Computed values

We ran revTPSS on a sheet of Pb8Se5S3 (remark: doubtful: the cell and its end members may not have kept one structure) and found that its mixing enthalpy ΔH_mix with respect to PbSe and PbS in the same 2D structure is 7.302 meV atom⁻¹.
We ran SevenNet-l3i5 (machine-learned potential) on a two-dimensional crystal of Pb4SeS3 (remark: doubtful: the cell and its end members may not have kept one structure) and found that its mixing enthalpy ΔH_mix with respect to PbSe and PbS in the same 2D structure is 6.074 meV atom⁻¹.